DFT results

We ran r²SCAN on the (001) surface of HfAu2 [I4/mmm] and found that its vacuum work function is 5.28 eV. We ran r2SCAN+rVV10 on SrMg$_{2}$Ga$_{2}$N$_{4}$ [Cm] and found that its volume is 12.7 Å³ per atom. We ran r²SCAN on Nb$_{4}$MoMn [P4/mmm] and found that its total magnetic moment per atom is 0.00 Bohr magnetons per atom. We ran r²SCAN on α-Bi$_{2}$O$_{2}$(SeO$_{3}$) and found that its E$_{form}$ is -1.20 eV atom⁻¹. In experiments on Bi2O2(SeO3) (Aem2), the formation enthalpy is -884.5 kJ/mol (polycrystal, 298.15 K, decomposition equilibrium).